* ordered HgS0.75Te0.25 (space group P3m1, no. 156): Stillinger-Weber (force field) elastic constant C44 18.52 GPa, Poisson's ratio (Hill average) 0.355, longitudinal speed of sound in a polycrystal 3.280 km/s, transverse speed of sound in a polycrystal 1.555 km/s, elastic Debye temperature 173.8 K
* ordered Hg0.5Zn0.5Cl2, 2D sheet, uniaxially strained in-plane by +1.5%, normal to a shortest lattice vector: PBE ionization potential 7.54 eV
* intermetallic FePdNi6 (space group P4/mmm, no. 123), (001) plane strained biaxially by +4.5%, remaining dimensions unchanged: PBEsol mean distance to the nearest neighbour 2.528 Å, shortest distance from Ni to its first shell of neighbours 2.500 Å, longest distance from Ni to its first shell of neighbours 2.617 Å
* ordered PbS0.75Se0.25 (space group Pm, no. 6): PET-OMAD-S (machine-learned potential) (remark: doubtful) shear modulus (Hill average) 24.61 GPa, Young's modulus (Hill average) 63.96 GPa, Poisson's ratio (Hill average) 0.300, longitudinal speed of sound in a polycrystal 3.302 km/s, transverse speed of sound in a polycrystal 1.766 km/s, elastic Debye temperature 197.2 K
* In6PAs5 (space group Cm, no. 8): MACE-MPA-0 (machine-learned potential) energy of formation -0.24 eV per atom
* Ba3ZnP2S (space group P4/mmm, no. 123): r2SCAN (remark: doubtful: it includes the strain energy of another functional's geometry) energy of formation -1.43 eV per atom
* GaNb2AsS4 (space group P-3m1, no. 164): PET-OMat-S (machine-learned potential) shear modulus (Hill average) 15.31 GPa, Young's modulus (Hill average) 42.87 GPa, elastic constant C11 129.9 GPa, elastic constant C12 54.47 GPa, elastic constant C13 28.16 GPa, elastic constant C33 161.5 GPa
* ordered Mg0.125Cd0.375Zn0.5O (space group Pm, no. 6): MACE-MPA-0 (machine-learned potential) (remark: without LO-TO splitting) top optical phonon 529 cm⁻¹